Q: What does OrbMol (a learned potential, on PBE0 structures) give for the pathway for AlF insertion into the H3Sn-PH2 bond?
A: The complex binding energy is 14.34 kJ/mol, the insertion barrier ΔE‡ is 122.91 kJ/mol and the ΔEr is -27.63 kJ/mol.

Task: estimate the MP2 (Psi4) result for the pathway for GeHF insertion into the H3Si-NH2 bond.
Answer: complex binding energy 74.36 kJ/mol, insertion barrier ΔE‡ 37.63 kJ/mol and ΔEr -85.43 kJ/mol